Computed values

Formula  Symmetry  Theory  Result
Dy₂MgCu₂  P4/mbm  r2SCAN  shear modulus 17 GPa; Young's modulus (Y) 48 GPa
Fe2CoGa  F-43m  G0W0@PBEsol  excited-electron lifetime at 2 eV from one-shot GW on top of PBEsol 3.4 fs; inelastic mean free path λ for electrons at 2 eV from one-shot GW with a PBEsol starting point 2.1 nm; inelastic mean free path λ for electrons at 5 eV from one-shot GW with a PBEsol starting point 1.1 nm; inelastic lifetime τ of 2 eV holes from PBEsol-based G0W0 2.4 fs; inelastic mean free path λh for holes at 2 eV from one-shot GW with a PBEsol starting point 0.4 nm; majority-to-minority electron IMFP ratio λ↑/λ↓ at 2 eV from G₀W₀ with a PBEsol starting point 6.2